Simulation summary

PBE+D3(BJ) run on zinc-blende GaAs in F-43m (remark: doubtful: it includes the strain energy of another functional's geometry) finished: enthalpy of formation = -0.3 eV per atom [expt.: formation enthalpy = -71 kJ/mol (298 K)]
GGA-PBE run on Si4C2SnGe in Pm, germanium-site arsenic, 1 in every 4 substituted finished: lattice parameter a = 5.111 Å, b = 3.689 Å, lattice parameter c = 7.264 Å, mean distance between the dopant and its 3 nearest neighbours = 2.192 Å, relative change in volume per atom = 0.598 %